Simulation summary

PBE run on Si3GeC2O2S2 in P1 finished: energy of mixing from Ge2COS and Si2COS in the Cc structure = 5.250 meV/atom
LDA run on C2Ge3O2S2Si in P1, triclinic (remark: doubtful: it includes the strain energy of another functional's geometry) finished: energy of mixing from Ge2COS and Si2COS in the Cc structure = -11.15 meV/atom